First-principles data

At the vdW-DF2 level, a (110)-oriented surface of Mg4La2PtAg (space group Amm2) (7.8-Å-thick slab) shows an E_vac − EF of 2.97 eV.
At the PBEsol level, Zr10Ga6N (space group P-31m) shows an elastic stiffness coefficient c33 of 146.9 GPa, an elastic stiffness coefficient c44 of 69.38 GPa, an isotropic Poisson ratio (VRH) of 0.286, a polycrystalline longitudinal sound velocity of 5.341 km/s, an isotropic aggregate VS of 2.922 km/s and an elastic Debye temperature θD of 367.6 K.
At the HSE06 level, a (100)-oriented surface of Mn2Fe (space group C2/m) (17.3-Å-thick slab) shows an electronic DOS in a window of about ±0.2 eV centered on the Fermi energy of 0.686 states/eV per atom.
At the PBEsol level, AgSbHF5 (space group I4mm) shows an average electron effective mass of 0.38 m₀.
According to r2SCAN, the point defect In_Co in PtCoO2 delafossite (1/7 substitution) has an a of 2.869 Å, a lattice parameter c of 17.94 Å, a mean distance between the dopant and its 6 nearest neighbours of 2.089 Å and a ΔV_atom/V_atom of 4.259 %.
At the HSE06 level, the point defect Pb_Tl in NaMoTl2F6 (space group Fm-3m) (1/6 substitution) (remark: doubtful: the moment doesn't fit the electron count, so bands are partly filled on this k-mesh) shows a calculated largest gap near EF of 1.861 eV, a calculated occupied-unoccupied gap of 0.000 eV, a M_tot per cell of 9 μ_B and a largest single-site spin moment (m_max) of 2.601 μ_B.
According to SCAN0, the neutral point defect Cd_Po in CdPo (space group F-43m) (supercell of 32 atoms) has a largest single-site spin moment (m_max) of 0.000 μ_B.
At the PET-OMat-S (machine-learned potential) level, Cd substituting for Mg in MgCN2 (space group R-3m) (1 in 8) shows a substitution energy E_sub of 2.99 eV.
According to PBEsol, BaAg2AlSe4 (space group I222) has a formation energy of -0.84 eV per atom.
At the r2SCAN+SOC level, the neutral point defect V_Al (site 1 of 4) in Sr3CaAl8 (space group Cm) (supercell of 36 atoms) shows an electronic DOS in a window of about ±0.4 eV centered on the Fermi energy of 0.469 states/eV per atom.
At the r2SCAN level, the point defect Y_Sc (site 1 of 2) in MgSc2GeO6 (space group R3) (1/14 substitution) shows a substitution energy E_sub of 0.28 eV.
At the PBEsol level, Ni3GeSi2 (space group P21/m) shows a lowest zone-center optical phonon frequency (negative if imaginary) of 111.0 cm⁻¹.
At the r2SCAN level, Y2Nb16C9 (space group C2/m) (middle pair) shows an electronic DOS in a window of about ±0.4 eV centered on the Fermi energy of 0.560 states/eV per atom.
According to r2SCAN+rVV10, a (100)-oriented surface of Zr2Sn (space group P4/nmm) (4.1-Å-thick slab) has an electronic DOS in a window of about ±0.2 eV centered on the Fermi energy of 1.206 states/eV per atom.
At the PBEsol level, the point defect Bi_Ge in chalcopyrite CdGeAs2 (1/10 substitution) shows a substitution energy E_sub of 1.14 eV.
At the r2SCAN level, the point defect Lu_U in UNi4Zn (space group F-43m) (1/4 substitution) shows an electronic DOS in a window of about ±0.4 eV centered on the Fermi energy of 0.963 states/eV per atom.
According to SevenNet-0+D3(BJ) (machine-learned potential), the (010) surface of SrCaO4 (space group C2/m) (7.1 Å film) has a surface energy of 0.73 J/m2.
At the r2SCAN level, Li2SiSe3 (space group Cmc21) shows an elastic Debye temperature θD of 244.5 K.
According to HSE06, the point defect Rb_Cs in CsKPdH4 (space group I-4m2) (1/4 substitution) has a calculated largest gap near EF of 3.657 eV and a calculated occupied-unoccupied gap of 3.657 eV.
According to SCAN+rVV10, a (110)-oriented surface of Rh2AgSi (space group P4/mmm) (8.1-Å-thick slab) has an E_vac − EF of 4.94 eV.
According to BLYP, a (11-20) film of YPd2Sb (roughly 11 angstroms thick, using the ordered phase's crystallographic axes, outermost palladium atoms replaced by nickel) has an E_vac − EF of 3.25 eV.
At the PBEsol level, the (100) surface of Ru5Ir4 (space group I4/mmm) (4.0 Å film) shows a calculated E_gap of 0.00 eV.
According to r2SCAN, the point defect Ti_In in In2Ga2PAs3 (space group Amm2) (1/8 substitution) has a substitution energy E_sub of -0.03 eV.
According to HSE06, the point defect Cl_S (next to 1 Cr and 2 In) in a sheet of InCrS3 (1/12 substitution) has a calculated occupied-unoccupied gap of 1.515 eV, a M_tot per cell of 13 μ_B and a largest single-site spin moment (m_max) of 3.637 μ_B.
At the LDA level, Sc3PtGa2Al3 (space group P-62m) shows an electronic DOS in a window of about ±0.4 eV centered on the Fermi energy of 0.301 states/eV per atom.
At the HSE06 level, the point defect Hf_Ca in Ba7Ca (space group Fm-3m) (1/4 substitution) (remark: doubtful: a missing or small moment may come from starting with too little spin, or none) shows an electronic DOS in a window of about ±0.4 eV centered on the Fermi energy of 1.475 states/eV per atom.
At the HSE06 level, a (101)-oriented surface of HfPd5In4 (space group P4/mmm) (9.7-Å-thick slab) shows an electronic DOS in a window of about ±0.2 eV centered on the Fermi energy of 0.409 states/eV per atom.
According to PBEsol+DMFT, ZrMn2Pd9 (space group P4/mmm) has a largest screened d-shell local moment in the paramagnetic phase of 4.060 μ_B and a max. d-shell μ_inst of 4.146 μ_B.
At the HSE06+D3 level, LiCdI3 (space group C2/m) shows an average interlayer distance d of 11.97 Å.
At the r2SCAN level, the point defect Ga_Fe in K2FeGeTe4 (space group I-42m) (1/4 substitution) (remark: doubtful: the moment doesn't fit the electron count, so bands are partly filled on this k-mesh) shows a M_tot per cell of 11.25 μ_B and a largest single-site spin moment (m_max) of 3.500 μ_B.
At the HSE06 level, MgHg2Te3 (space group Cmc21) shows a calculated E_gap of 1.07 eV.
At the HSE06 level, a (001)-oriented surface of NiTi (space group Pnma) (10.1-Å-thick slab) (remark: doubtful: it includes the strain energy of another functional's geometry) shows a surface energy of 2.29 J/m2.